Computed values

pristine Cu(100), ordered monolayer of the carboxylic acid C7H6O2 (R-COOH → RCOO* + ½ H2, R = phenyl), grafting density 4.51 molecules/nm², 2 per simulation cell by BEEF-vdW on rev-vdW-DF2 geometries (remark: this kind of calculation missed its lab check; such changes were mostly too negative) => WF shift vs. uncoated substrate -1.24 eV
pristine Ru(0001), ordered monolayer of the thiol C11H24OS (R-SH → RS* + ½ H2, R = 11-hydroxyundecyl), grafting density 5.29 molecules/nm², 1 per simulation cell by BEEF-vdW on rev-vdW-DF2 geometries (remark: this kind of calculation missed its lab check; such changes were mostly too negative) => WF shift vs. uncoated substrate -1.41 eV
hydroxylated (0001) surface of α-Al$_{2}$O$_{3}$ with a bridging OH coverage of 15.3 per nm², ordered monolayer of the aminosilane C14H16F17NSi (O-H* + R-SiMe2(NMe2) → O-SiMe2R* + HNMe2, R = 1H,1H,2H,2H-perfluorodecyl), grafting density 2.56 molecules/nm², 2 per simulation cell by BEEF-vdW on rev-vdW-DF2 geometries (remark: this kind of calculation missed its lab check; such changes were mostly too negative) => coating-induced vacuum level shift without band bending 1.22 eV
bare W(110), ordered monolayer of the carboxylic acid C19H38O2 (R-COOH → RCOO* + ½ H2, R = octadecyl), 4.72 molecules per nm², 1 per cell by optB88-vdW on rev-vdW-DF2 geometries (remark: this kind of calculation missed its lab check; such changes were mostly too negative; noisy by about 0.05 eV) => WF shift vs. uncoated substrate -2.16 eV
pristine Mo(110), ordered monolayer of the amine C6H7N (R-NH2 → RNH2*, R = phenyl), grafting density 4.09 molecules/nm², 2 per simulation cell by optB88-vdW on rev-vdW-DF2 geometries (remark: this kind of calculation missed its lab check; such changes were mostly too negative; noisy by about 0.05 eV) => WF shift vs. uncoated substrate -1.85 eV
bare monoclinic HfO2(-111), ordered monolayer of the sulfonic acid C12H26O3S (R-SO3H → RSO3* + H*, R = dodecyl, H* on a surface anion), 4.58 molecules per nm², 2 per cell by r²SCAN+rVV10 on rev-vdW-DF2 geometries (remark: this kind of calculation missed its lab check; such changes were mostly too negative) => coating-induced vacuum level shift without band bending -0.64 eV
clean anatase TiO$_{2}$(101) surface, ordered monolayer of the thiol C12H26S (R-SH → RS* + H*, R = dodecyl, H* on a surface anion), grafting density 3.45 molecules/nm², 2 per simulation cell by optB88-vdW on rev-vdW-DF2 geometries (remark: this kind of calculation missed its lab check; such changes were mostly too negative; protons moved, so the layer isn't quite the equation's product) => coating-induced vacuum level shift without band bending -1.63 eV
pristine (111) face of Cu$_{2}$O, ordered monolayer of the phosphonic acid C6H7O3P (R-PO(OH)2 → RPO3H* + H*, R = phenyl, H* on a surface anion), grafting density 4.84 molecules/nm², 3 per simulation cell by optB88-vdW on rev-vdW-DF2 geometries (remark: this kind of calculation missed its lab check; such changes were mostly too negative; a non-stoichiometric surface may be more stable; not every molecule is bonded to the surface; protons moved, so the layer isn't quite the equation's product; includes a rearrangement of the surface) => coating-induced vacuum level shift without band bending -1.50 eV
pristine (100) face of TiN, ordered monolayer of the alkyne C14H26 (R-C≡CH → RCC* + ½ H2, R = dodecyl), grafting density 4.48 molecules/nm², 2 per simulation cell by BEEF-vdW on rev-vdW-DF2 geometries (remark: this kind of calculation missed its lab check; such changes were mostly too negative) => WF shift vs. uncoated substrate 0.80 eV